DFT results

Crystal	Symmetry	Method	Mean atomic volume [Å^3/atom]
NbMo4B2As	No. 140	r2SCAN+rVV10	13.0
Ni2RhPd2	I4mm	DFT (r2SCAN)	13.2
Sr2Ir	No. 225	DFT-PBE	32.0
AcRuSi	No. 129	DFT (r2SCAN)	24.2
Ba2CuO3	No. 71	DFT (r2SCAN)	17.0
Nb3V2Ge3	No. 193	DFT (r2SCAN)	15.4
Sr2MnFeO6	P3m1	r2SCAN+U	11.8
Li2CaMgF6	No. 45	DFT (r2SCAN)	11.4